DFT results

Calculations on FeCaTl2Cl6 in #14 with r²SCAN+U+rVV10 yield an avg. Bader charge (Tl) of 0.77 e, an avg. Bader charge (Ca) of 1.59 e, an avg. Bader charge (Fe) of 1.39 e and an avg. Bader charge (Cl) of -0.75 e.
With DFT-r2SCAN, we obtain for AuAgMgLa in #216 a volume-normalized absorption cross section of a small nanosphere in water (400–700 nm) of 30 μm²/μm³ and a volume-normalized absorption cross section of a small nanosphere in water (700–1350 nm) of 5.4 μm²/μm³.
With DFT-r2SCAN, we obtain for Ga9ZnSc2 in #123 a scandium 3d density of states at the Fermi energy per eV per scandium atom of 0.56, a zinc 3d density of states at the Fermi energy per eV per zinc atom of 0.020, a gallium 4s density of states at the Fermi energy per eV per gallium atom of 0.12 and a gallium 4p density of states at the Fermi energy per eV per gallium atom of 0.25.
With DFT-r2SCAN, we obtain for AlCr6V5 in #71 a vanadium 3d density of states at the Fermi energy per eV per vanadium atom of 0.91, a chromium 3d density of states at the Fermi energy per eV per chromium atom of 0.46 and an aluminum 3p density of states at the Fermi energy per eV per aluminum atom of 0.29.
With r²SCAN+rVV10 shifted to the HSE06 gap, we obtain for LaSr3As3 in #198 a RI (long-wavelength limit) of 3.04, an electronic contribution to the dielectric constant of 9.27, a 589 nm refractive index of 3.94, a photon energy at which the direct absorption coefficient reaches 1 μm⁻¹ of 1.67 eV, a computed absorption onset relative to the band gap of 0.02 eV and a photon energy at which the direct absorption coefficient reaches 10 μm⁻¹ of 2.14 eV.
With DFT-r2SCAN, we obtain for SnZnTi6 in #200 an ωp of 2.22 eV, a r.m.s. Fermi speed of 1.72 ×10⁵ m/s and a product of resistivity and mean free path of 19.3 ×10⁻¹⁶ Ω m².
With DFT-r2SCAN, we obtain for CrMo4Ta5 in #123 a ħω_p (intraband, unscreened) of 6.79 eV, a smallest principal value of unscreened ħω_p of 5.88 eV, a lowest plasmon energy ħω_pl of 14.94 eV, a localised surface plasmon Q factor (−ε1/ε2) for 633 nm light of 0.08, a fraction of incident sunlight absorbed by an opaque specimen of 35 % and a visible light transmittance of a 10 nm film of 25 %.
With DFT-r2SCAN, we obtain for Ca2Pd4Ge3 in Cmce a calcium 3d density of states at the Fermi energy per eV per calcium atom of 0.29, a palladium 4d density of states at the Fermi energy per eV per palladium atom of 0.27, a germanium 4s density of states at the Fermi energy per eV per germanium atom of 0.064 and a germanium 4p density of states at the Fermi energy per eV per germanium atom of 0.52.
Calculations on HfNiIrAl in F-43m with DFT-r2SCAN yield a B0 of 202 GPa.
With DFT-r2SCAN, we obtain for Zn5Mg12Ca in #71 a D(EF) of 0.39 per eV per atom.
Calculations on Fe2TlCl8 in #12 with r²SCAN+U+rVV10 yield a nearest-neighbour bond length d(Fe–Cl) of 2.16 Å and a nearest-neighbour bond length d(Tl–Cl) of 2.77 Å.
With r²SCAN+rVV10, we obtain for PuAcRb2S4 in #10 a magnetic moment of 0.62 μB per atom.
Calculations on stannite-type CoCu2GeSe4 with DFT-r2SCAN yield a number of 4p electrons per germanium atom in filled states of 2.2, a number of 4p electrons per selenium atom in filled states of 4.7 and a VBM-referenced center of mass of the occupied Se 4p partial DOS of -3.82 eV.
Calculations on La3Np2O10 in P-1 with r²SCAN+U yield an E_f of -3.54 eV atom⁻¹.
With DFT-r2SCAN, we obtain for PdIr2Rh3 in #123 an avg. Bader charge (Rh) of 0.08 e, an avg. Bader charge (Ir) of -0.08 e and an avg. Bader charge (Pd) of -0.09 e.
Calculations on Pb2Bi2Te4S in P-3m1 with r²SCAN+rVV10 yield an E_f of -0.40 eV atom⁻¹.